Simulation summary

Calculations on a Ge-for-Al substitution (site 1 of 3) in trigonal ordered In0.125Ga0.5Al0.375Se (P3m1) (1 in 12) with r2SCAN+D3(BJ) (remark: doubtful: the moment doesn't fit the electron count, so bands are partly filled on this k-mesh) yield a net μ_spin per cell of 0.556 μB and a maximum local spin moment of 0.119 μB.
Calculations on a neutral Cu self-interstitial in monoclinic B2 Cu1 O5 Ra1 (C2) (27-atom cell) with GGA-PBEsol (remark: doubtful) yield a net μ_spin per cell of 2 μB.
Calculations on a Ni-for-Cu substitution in spinel GeCu2O4 (1 in 8) with r²SCAN (remark: not the ground state) yield a net μ_spin per cell of 9 μB and a maximum local spin moment of 1.679 μB.
Calculations on a neutral Sr vacancy (6-fold site) in Sr4NiO6 (R-3c) (44-atom cell) with r²SCAN yield a net μ_spin per cell of 2 μB and a maximum local spin moment of 0.253 μB.
Calculations on Cl substituting for S (site 2 of 3) in Hf3Sn2S3Se7 (P3m1) (1 in 9) with r2SCAN+D3(BJ) (remark: doubtful) yield a net μ_spin per cell of 0.473 μB and a maximum local spin moment of 0.081 μB.
Calculations on Zn substituting for Al (site 4 of 4) in InAl2P3 (P3m1) (1 in 16) with SCAN+rVV10 (remark: doubtful: the moment doesn't fit the electron count, so bands are partly filled on this k-mesh) yield a net μ_spin per cell of 0.556 μB and a maximum local spin moment of 0.048 μB.
With r²SCAN, we obtain for a Cl-for-I substitution (site 1 of 4) in monoclinic Fe1 I4 Rb2 (P21) (1 in 16) a net μ_spin per cell of 16 μB and a maximum local spin moment of 3.512 μB.
With TASK, we obtain for a neutral missing Se atom in orthorhombic S1 Se2 Sr3 (Immm) (30-atom cell) a net μ_spin per cell of 0.014 μB and a maximum local spin moment of 0.001 μB.
Calculations on a neutral Cr-on-Al antisite defect in MnCrAlO4 spinel (Imma) (28-atom cell) with r²SCAN yield a net μ_spin per cell of 5 μB and a maximum local spin moment of 4.131 μB.
With BEEF-vdW, we obtain for a neutral Bi-on-Sc antisite defect in orthorhombic Bi1 Ir1 O8 Sc2 (Cmmm) (24-atom cell) (remark: not the ground state; doubtful: the moment doesn't fit the electron count, so bands are partly filled on this k-mesh) a net μ_spin per cell of 1.675 μB and a maximum local spin moment of 0.843 μB.
Calculations on a Co-for-Ni substitution in orthorhombic La1 N4 Ni1 Zr2 (Cmcm) (1 in 4) with HSE06 yield a net μ_spin per cell of 5.731 μB and a maximum local spin moment of 2.214 μB.
With LDA, we obtain for a neutral missing F atom (5-fold site) in tetragonal Cs1 F2 (I4/mmm) (30-atom cell) a net μ_spin per cell of 1 μB and a maximum local spin moment of 0.529 μB.
With AK13, we obtain for a Ti-for-Mg substitution (site 1 of 3) in wadsleyite (Mg2SiO4) (Imma) (1 in 8) a net μ_spin per cell of 1.998 μB and a maximum local spin moment of 1.691 μB.
With r2SCAN+D3(BJ)-ATM, we obtain for a neutral Au vacancy in NaAuO2 (Cmcm) (48-atom cell) a net μ_spin per cell of 3 μB and a maximum local spin moment of 0.447 μB.
Calculations on a neutral missing Sc atom (site 2 of 4) in tetragonal ordered Sc0.625Al0.375N (P-4) (32-atom cell) with B3PW91 yield a net μ_spin per cell of 1 μB and a maximum local spin moment of 0.151 μB.
With MS-B86bl, we obtain for a neutral Pb-on-S antisite in MgPb2SSe2 (P3m1) (24-atom cell) (remark: doubtful: the moment doesn't fit the electron count, so bands are partly filled on this k-mesh) a net μ_spin per cell of 1.886 μB and a maximum local spin moment of 0.330 μB.
Calculations on a Co-for-Cu substitution in stannite-type Cu2ZnGeS4 (1 in 10) with r2SCAN+rVV10 yield a net μ_spin per cell of 2 μB and a maximum local spin moment of 1.794 μB.
With rSCAN, we obtain for a W-for-Ta substitution in rhombohedral Ba2 Bi1 O6 Ta1 (R-3) (1 in 4) a net μ_spin per cell of 1 μB and a maximum local spin moment of 0.699 μB.
With r²SCAN, we obtain for a neutral La vacancy in Ba2La2CoTe2O12 (R-3) (38-atom cell) (remark: doubtful: the run may have ended in a false, metastable or unconverged electronic or spin state) a net μ_spin per cell of 9 μB and a maximum local spin moment of 3.090 μB.
With r2SCAN+D3(BJ), we obtain for a Br-for-S substitution (3-fold site) in monoclinic H2 Na1 O4 S2 (C2) (1 in 8) a net μ_spin per cell of 1 μB and a maximum local spin moment of 0.322 μB.
Calculations on a Cd-for-Ge substitution in alpha-quartz GeO2 (P3121) (16.7% Cd) with r²SCAN yield a net μ_spin per cell of 2 μB and a maximum local spin moment of 0.489 μB.
With AM05, we obtain for a neutral missing Sb atom (site 2 of 2) in monoclinic Al5 As5 In2 Sb2 (Cm) (42-atom cell) (remark: doubtful: the moment doesn't fit the electron count, so bands are partly filled on this k-mesh) a net μ_spin per cell of 0.863 μB and a maximum local spin moment of 0.044 μB.
Calculations on neutral Cu at an interstitial site in rhombohedral Ac1 Cs1 S1 Se1 (R3m) (28-atom cell) with GGA-PBEsol (remark: doubtful) yield a net μ_spin per cell of 0.215 μB and a maximum local spin moment of 0.008 μB.
Calculations on a Ga-for-Sn substitution in tetragonal Hf1 O4 Sn1 (P-421m) (1 in 4) with r2SCAN+D3(BJ)-ATM (remark: doubtful) yield a net μ_spin per cell of 0.926 μB.